r²SCAN run on Mg at the coincidence interface of Ir(111) with N-terminated TiN(111), most stable site, one solute atom per 1.02 nm², matched at 16:13 surface cells, rotated by 13.9°, TiN strained by 0.8% and 0.8% (remark: an idealized interface, with no sites tried inside the TiN) finished: shortest Mg-N distance from the solute = 2.14 Å, shortest Mg-Ir distance from the solute = 2.61 Å, Bader charge of the Mg solute = 1.68 e, Voronoi volume of the Mg solute = 14.1 Å³